Computed values

At the hybrid DFT (HSE06) level, Sb substituting for Ge in half-Heusler ZrNiGe (F-43m) (1 in 8) shows a calculated widest gap near the Fermi level of 0.726 eV and a calculated gap between filled and empty levels of 0.000 eV.
According to HISS, a neutral Se-on-Mo antisite (next to 5 Se and 1 Te) in Ta2Mo2Se7Te (Pm) (24-atom cell) has a density of states within about 0.4 eV of the Fermi level of 0.274 states/eV per atom.
At the PET-OMat-S+D3(BJ) (machine-learned potential) level, Ga2TeSe (Pnma) shows a volume of 27.5 Å³/atom.
According to DFT (r2SCAN), InGa3Al4Sb7As (P1, #1) has a hole mass (harmonic mean over directions) of 0.126 m_e and an energy of mixing from InGa3Al4As8 and InGa3Al4Sb8 in the C2 structure of 9.454 meV/atom.